DFT results

Y₂O₂CN₂ (Fmmm)
functional: AFQMC on cohesion (against r2SCAN)
correction by AFQMC to the cohesive energy: 0.01 eV per atom

AlTe (R3m)
functional: HSE06 hybrid DFT
calculated band gap: 1.71 eV

rocksaline WMgN₂
functional: r2SCAN meta-GGA
density: 10.13 g/cm³
energy above competing phases: -198 meV/atom
cohesive energy: 5.89 eV/atom

Ga₃La₅Ba (I4/mmm)
functional: r2SCAN meta-GGA
energy of formation: -0.39 eV per atom

hexagonal PdTe, compare: mixture
functional: BEEF-vdW
formation energy in BEEF-vdW: -0.316 eV per atom
spread of the formation energy over BEEF-vdW's ensemble: 0.093 eV per atom
spread of the energy above the mixture of its competing phases: 31 meV per atom
share of the ensemble in which it lies below the mixture of its competing phases: 37 %
experiment: formation enthalpy = -37.7 kJ/mol (kotulskite, 298.15 K)

Al₃Ni₂Th (P6/mmm), (202̄1) slab, spin polarization neglected
functional: r2SCAN meta-GGA
work function: 3.82 eV

Zn₄Ta₂N (P3)
functional: DFT (PBEsol)
density: 11.13 g/cm³
states at Fermi level: 0.28 per eV per atom

TiSr₂SiO₆ (Pnma), spin polarization neglected
functional: r2SCAN meta-GGA
volume: 13.3 Å³ per atom